Calculations on LaGaTeSe in Pm, No. 6 with r²SCAN yield a harmonic mean of the directional hole effective masses of 0.458 m₀.
Calculations on CFN in I4mm, No. 107 with r2SCAN+D3(BJ) (remark: doubtful) yield a harmonic mean of the directional hole effective masses of 4.008 m₀.
With rVV10, we obtain for C6H12N2PdS4 in P-1, No. 2 (under biaxial strain of -2% in the (100) plane) a harmonic mean of the directional hole effective masses of 2.379 m₀, a strain energy per atom of 0.447 meV per atom and an average of the two in-plane principal stresses (tension taken as positive) of -0.283 GPa.
Calculations on SnC2N2Se2 in P-1, No. 2 (P = 1 GPa) with rev-vdW-DF2 (remark: doubtful) yield a harmonic mean of the directional hole effective masses of 0.909 m₀.